Calculated properties

Within r2SCAN, the (110) surface of zinc-blende SiGe (space group F-43m) (9.8 Å film, hydrogen-capped) is found to have a distance between the film's outermost nuclei other than H of 7.786 Å and a shortest distance between two atoms other than H of 2.383 Å.
Within LDA, a (10-10)-oriented SnGe surface (space group P63mc) (7.4 Å film, hydrogen-capped) is found to have a distance between the film's outermost nuclei other than H of 4.850 Å and a shortest distance between two atoms other than H of 2.602 Å.
The (10-10) surface of 4H-SiC (space group P63mc) (8.0 Å film, hydrogen-capped) was studied in PBEsol, where its distance between the film's outermost nuclei other than H equals 7.077 Å and its shortest distance between two atoms other than H equals 1.874 Å.
a (111)-oriented Si surface (18.8 Å film, hydrogen-capped) was studied in PBEsol, where its distance between the film's outermost nuclei other than H equals 16.43 Å and its shortest distance between two atoms other than H equals 2.348 Å.
a (001)-oriented Ge surface (8.5 Å film, hydrogen-capped) was studied in r2SCAN, where its distance between the film's outermost nuclei other than H equals 6.982 Å and its shortest distance between two atoms other than H equals 2.433 Å.
The (010) surface of SnGeSi4 (space group Imm2) (18.0 Å film, hydrogen-capped) was studied in r2SCAN, where its distance between the film's outermost nuclei other than H equals 16.22 Å and its shortest distance between two atoms other than H equals 2.355 Å.
Within r2SCAN, a (001)-oriented SiSn surface (space group Pmma) (12.2 Å film, hydrogen-capped) is found to have a distance between the film's outermost nuclei other than H of 10.27 Å and a shortest distance between two atoms other than H of 2.443 Å.
The (111) surface of C (space group Fd-3m) (8.2 Å film, hydrogen-capped) was studied in PBEsol, where its distance between the film's outermost nuclei other than H equals 6.627 Å and its shortest distance between two atoms other than H equals 1.530 Å.
Within PBEsol, the (010) surface of GeSi2 (space group Imma) (11.7 Å film, hydrogen-capped) is found to have a distance between the film's outermost nuclei other than H of 9.745 Å and a shortest distance between two atoms other than H of 2.350 Å.
Within r2SCAN, a (11-20)-oriented SnSi3 surface (space group P3m1) (4.0 Å film, hydrogen-capped) is found to have a distance between the film's outermost nuclei other than H of 2.126 Å and a shortest distance between two atoms other than H of 2.341 Å.
Within PBEsol, the (111) surface of alpha-Sn (space group Fd-3m) (11.3 Å film, hydrogen-capped) is found to have a distance between the film's outermost nuclei other than H of 8.359 Å and a shortest distance between two atoms other than H of 2.815 Å.
Within PBE, a (010)-oriented SnGe2 surface (space group Imm2) (6.4 Å film, hydrogen-capped) is found to have a distance between the film's outermost nuclei other than H of 4.157 Å and a shortest distance between two atoms other than H of 2.475 Å.
Within PBE, a (110)-oriented zinc-blende SnC surface (5.4 Å film, hydrogen-capped) is found to have a distance between the film's outermost nuclei other than H of 3.572 Å and a shortest distance between two atoms other than H of 2.178 Å.
Within PBEsol, a (10-10)-oriented SnSiGe2 surface (space group P63mc) (14.3 Å film, hydrogen-capped) is found to have a distance between the film's outermost nuclei other than H of 13.22 Å and a shortest distance between two atoms other than H of 2.410 Å.
Within PBE, a (11-20)-oriented Sn3Si surface (space group R3m) (4.5 Å film, hydrogen-capped) is found to have a distance between the film's outermost nuclei other than H of 2.293 Å and a shortest distance between two atoms other than H of 2.603 Å.